DFT results

ilmenite-type MgGeO3 by PET-OMat-S (machine-learned potential) -> Tr(κL)/3 at 300 K 11.93 W/mK, lattice contribution to the thermal conductivity normal to the c axis at 300 K 12.85 W/mK, κL along the c axis at 300 K 10.07 W/mK, mean κ_lat of the monoisotopic crystal at T = 300 K 12.20 W/mK
cubic CdO [Pm-3n, no. 223] by PET-OMAD-S (machine-learned potential) -> Tr(κL)/3 at 300 K 3.560 W/mK, mean κ_lat of the monoisotopic crystal at T = 300 K 3.608 W/mK
trigonal MgCd5Se6 [P3m1, no. 156] by PET-OMAD-S+D3(BJ) (machine-learned potential) -> Tr(κL)/3 at 300 K 3.450 W/mK, lattice contribution to the thermal conductivity normal to the c axis at 300 K 3.703 W/mK, κL along the c axis at 300 K 2.942 W/mK, mean κ_lat of the monoisotopic crystal at T = 300 K 3.517 W/mK
orthorhombic SiC [Imm2, no. 44], -1.5% biaxial strain in the (001) plane by PET-OMat-S+D3(BJ) (machine-learned potential) -> Tr(κL)/3 at 300 K 253.7 W/mK, mean κ_lat of the monoisotopic crystal at T = 300 K 272.8 W/mK; vs expt.: unstrained SiC (4H, P63mc): thermal conductivity 4.9 W/(cm K) (298 K, high purity)